Simulation summary

Q: What does r²SCAN+rVV10 give for N2 precursor or reactant on a fluorinated monoclinic HfO2(-111) surface with 18.3 fluorine atoms per nm² (coverage 0.76 per nm², intact) (remark: the surface is metastable, as it has a lower form)?
A: The shortest bond length between an N atom of the adsorbate and an Hf atom of the surface is 2.93 Å and the largest change in N-N bond length on adsorption is -0.001 Å.